Rb2Li4SbBi (space group Pmm2), neutral point defect Rb_{i}, 32-atom supercell, referenced to the pure elements by GGA-PBEsol (remark: doubtful) => formation energy 1.2 eV
CuI3 (space group P-1), neutral point defect V_{I} (site 3 of 3), supercell of 32 atoms, under copper-rich conditions by GGA-PBEsol => formation energy 0.4 eV
In2Li2STe3 (space group C2), neutral point defect S_{Te} (site 1 of 2), 32-atom supercell, referenced to the pure elements by MACE-MPA-0 (machine-learned potential) => formation energy -0.4 eV
WMg2SrN4 (space group Pmn2_1), neutral point defect V_{N} (3-fold site), 32-atom supercell, referenced to the pure elements by LDA (remark: doubtful: it includes the strain energy of another functional's geometry) => formation energy 4.7 eV
InSeS (space group P2_1/c), neutral point defect V_{Se}, 24-atom supercell, referenced to the pure elements by r2SCAN+D3(BJ)-ATM => formation energy 1.1 eV
Cu3K3P2 (space group R-3m), neutral point defect V_{K} (14-fold site), 32-atom supercell, referenced to the pure elements by optB88-vdW (remark: doubtful: it includes the strain energy of another functional's geometry) => formation energy 2.1 eV
TiPt2CuAl2 (space group P2/m), neutral Al vacancy (next to 2 Al, 2 Cu, 4 Pt and 2 Ti), 36-atom cell, from the pure elements by HSE (remark: doubtful: it includes the strain energy of another functional's geometry) => formation energy 2.4 eV
Al8V4Sc (space group I4/mmm), neutral point defect Vac_{V}, 26-atom supercell, referenced to the pure elements by PET-OMat-S (machine-learned potential) => formation energy 1.6 eV
Ni3PdCa2As4 (space group P-4m2), neutral point defect V_{Ni} (4-fold site), 30-atom supercell, referenced to the pure elements by SevenNet-l3i5 (machine-learned potential) => formation energy 0.6 eV
Zn5CdMg2O8 (space group P3m1), neutral point defect Zn_{i}, 48-atom supercell, referenced to the pure elements by r²SCAN => formation energy 1.4 eV
Sn2BaO3 (space group Pnna), neutral point defect V_{Sn}, 24-atom supercell, referenced to the pure elements by r2SCAN+D3(BJ) => formation energy 3.1 eV
Sn3Ge4SeTe6 (space group Cm), neutral Se-on-Te antisite (site 6 of 6), 42-atom cell, from the pure elements by r²SCAN (remark: doubtful) => formation energy -0.2 eV
Fe4NbTi (space group F-43m), neutral point defect Fe_{Nb}, 24-atom supercell, referenced to the pure elements by mBEEF (remark: doubtful: it includes the strain energy of another functional's geometry) => formation energy 0.2 eV
Nb3WS8 (space group Cm), neutral S vacancy (site 7 of 8), 36-atom cell, from the pure elements by PET-OMAD-S (machine-learned potential) (remark: doubtful: it includes the strain energy of another functional's geometry) => formation energy 2.8 eV
MnLi2TeO6 (space group C2), neutral point defect Te_{Li} (6-fold site), 30-atom supercell, referenced to the pure elements by r²SCAN => formation energy 6.6 eV
In4NAs2Sb (space group R3m), neutral point defect H_{i}, 32-atom supercell, referenced to the pure elements by LDA (remark: doubtful: it includes the strain energy of another functional's geometry) => formation energy -2.0 eV